Calculated properties

## CsNiO2 [Pna21]
r2SCAN+U results
total magnetic moment per atom: 0.00 μB per atom

## monoclinic V2O3(OH)2 [C2/m, No. 12]
r2SCAN+rVV10 results
total magnetic moment per atom: 0.22 μB per atom

## orthorhombic Li2ZnF4 [Imma, No. 74]
r²SCAN results
total magnetic moment per atom: 0.00 μB per atom

## β-LiAg [Pm-3m, No. 221]
r²SCAN results
total magnetic moment per atom: 0.00 μB per atom

## monoclinic TlMnSe2 [C2/m, No. 12]
r²SCAN results
total magnetic moment per atom: 0.00 μB per atom

## Ir3Te2I5 [P-1]
r2SCAN+rVV10 results
total magnetic moment per atom: 0.00 μB per atom

## rhombohedral CeNi3Te6 [R-3, No. 148]
r²SCAN results
total magnetic moment per atom: 0.00 μB per atom

## orthorhombic Rb2S3 [Cmc2_1, No. 36]
r2SCAN+rVV10 results
total magnetic moment per atom: 0.00 μB per atom

## orthorhombic FeVO3 [Pnma, No. 62]
r2SCAN+rVV10 results
total magnetic moment per atom: 0.60 μB per atom
experiment: FeVO3 (phase not stated): saturation moment per atom = 0.03 μB (4.2 K, at 11 kG, weak net moment, vibrating coil magnetometer)

## trigonal Na7SnAs [P3m1, No. 156]
PBE results
total magnetic moment per atom: 0.00 μB per atom

## tetragonal Tl2CaPb2Cu2O8 [I4/mmm, No. 139]
r²SCAN results
total magnetic moment per atom: 0.00 μB per atom

## α-CsSb
PBE results
total magnetic moment per atom: 0.00 μB per atom

## GeI4 [I-43m]
r2SCAN+rVV10 results
total magnetic moment per atom: 0.00 μB per atom

## beta-FeP4
r²SCAN results
total magnetic moment per atom: 0.00 μB per atom

## Tl2InNbTe4 [I-42m]
r2SCAN+rVV10 results
total magnetic moment per atom: 0.00 μB per atom

## monoclinic AgP2O6 [P2_1, No. 4]
r²SCAN results
total magnetic moment per atom: 0.00 μB per atom

## rhombohedral NaAuF2 [R-3m, No. 166]
r²SCAN results
total magnetic moment per atom: 0.00 μB per atom

## orthorhombic NiAl2 [Pnma, No. 62]
r²SCAN results
total magnetic moment per atom: 0.00 μB per atom

## rhombohedral LiCdRe3N6 [R3, No. 146]
r²SCAN results
total magnetic moment per atom: 0.00 μB per atom

## Ag3SbCl6 [C2/m]
r²SCAN results
total magnetic moment per atom: 0.00 μB per atom

## BaMnP2 [Amm2]
r²SCAN results
total magnetic moment per atom: 0.00 μB per atom

## orthorhombic Ag3Zn4Fe3S10 [Pmm2, No. 25]
r²SCAN results
total magnetic moment per atom: 0.00 μB per atom

## TlCo2SbO6 [P312]
r²SCAN results
total magnetic moment per atom: 0.00 μB per atom

## tetragonal Zr2CoRhBi2 [I-42d, No. 122]
PBE results
total magnetic moment per atom: 0.00 μB per atom